Simulation summary

crystal; space group; method; remark; mixing energy relative to Li3NbS4 and Ag3NbS4 in the P-43m structure [meV/atom]
NbAgLi2S4; P-42m; PBEsol; doubtful: the cell and its end members may not have kept one structure; -8.843